Calculated properties

At the r2SCAN + spin-orbit coupling level, Fe2CuGa intermetallic (space group P4/mmm) shows a magneto-crystalline anisotropy energy density K_MCA of 0.39 MJ/m³, an E_MCA of 0.059 meV per magnetic atom, a μ₀H_K of 0.80 T, a magnetic hardness parameter √(K/(μ₀M_s²)) of 0.57 and a theoretical maximum energy product of 293 kJ/m³.
According to r2SCAN + spin-orbit coupling, Y6CoZn5 intermetallic (space group Immm) has a magneto-crystalline anisotropy energy density K_MCA of 0.0039 MJ/m³ and an E_MCA of 0.0065 meV per magnetic atom.
According to r2SCAN + spin-orbit coupling, yttrium cobalt rhodium boride (YCo2RhB2) (space group Cmmm) has a magneto-crystalline anisotropy energy density K_MCA of 0.17 MJ/m³ and an E_MCA of 0.037 meV per magnetic atom.
At the r2SCAN + spin-orbit coupling level, NbCo2Pd intermetallic (space group P4/mmm) shows a magneto-crystalline anisotropy energy density K_MCA of -0.38 MJ/m³ and an E_MCA of -0.063 meV per magnetic atom.
According to r2SCAN + spin-orbit coupling, Mn3CoPd12 intermetallic (space group P4/mmm) has a magneto-crystalline anisotropy energy density K_MCA of 0.66 MJ/m³, an E_MCA of 0.24 meV per magnetic atom, a μ₀H_K of 1.8 T, a magnetic hardness parameter √(K/(μ₀M_s²)) of 1.01 and a theoretical maximum energy product of 162 kJ/m³.
At the r2SCAN + spin-orbit coupling level, Fe3Pt5 intermetallic (space group C2/c) shows a magneto-crystalline anisotropy energy density K_MCA of 1.11 MJ/m³ and an E_MCA of 0.27 meV per magnetic atom.
According to r2SCAN + spin-orbit coupling, Mg3FeRh4 intermetallic (space group Pmmm) has a magneto-crystalline anisotropy energy density K_MCA of 0.046 MJ/m³ and an E_MCA of 0.033 meV per magnetic atom.
At the r2SCAN + spin-orbit coupling level, Ba2Rh3 (space group P-3m1) shows a magneto-crystalline anisotropy energy density K_MCA of 0.32 MJ/m³ and an E_MCA of 0.10 meV per magnetic atom.
According to r2SCAN + spin-orbit coupling, Zr3Co2Ru intermetallic (space group Cmmm) has a magneto-crystalline anisotropy energy density K_MCA of 0.023 MJ/m³, an E_MCA of 0.0074 meV per magnetic atom, a μ₀H_K of 0.24 T and a magnetic hardness parameter √(K/(μ₀M_s²)) of 0.68.
At the r2SCAN + spin-orbit coupling level, Fe2Sb3Te (space group Pm) shows a magneto-crystalline anisotropy energy density K_MCA of 0.45 MJ/m³ and an E_MCA of 0.18 meV per magnetic atom.
At the r2SCAN + spin-orbit coupling level, Ca2CoNi2 intermetallic (space group Immm) shows a magneto-crystalline anisotropy energy density K_MCA of 0.020 MJ/m³ and an E_MCA of 0.012 meV per magnetic atom.
At the r2SCAN + spin-orbit coupling level, titanium manganese phosphide (Ti3Mn4P4) (space group Immm) shows a magneto-crystalline anisotropy energy density K_MCA of 0.10 MJ/m³ and an E_MCA of 0.023 meV per magnetic atom.
At the r2SCAN + spin-orbit coupling level, Hf2Co2Al (space group Immm) shows a magneto-crystalline anisotropy energy density K_MCA of 0.023 MJ/m³ and an E_MCA of 0.0054 meV per magnetic atom.
According to r2SCAN + spin-orbit coupling, CrLuO6Po (space group P-31c) has a magneto-crystalline anisotropy energy density K_MCA of 0.18 MJ/m³ and an E_MCA of 0.13 meV per magnetic atom.
At the r2SCAN + spin-orbit coupling level, FeZn2Al intermetallic (space group I-4m2) shows a magneto-crystalline anisotropy energy density K_MCA of -0.0012 MJ/m³ and an E_MCA of -0.0004 meV per magnetic atom.
At the r2SCAN + spin-orbit coupling level, Ti3Au4In intermetallic (space group P4/mmm) shows a magneto-crystalline anisotropy energy density K_MCA of -1.24 MJ/m³ and an E_MCA of -0.36 meV per magnetic atom.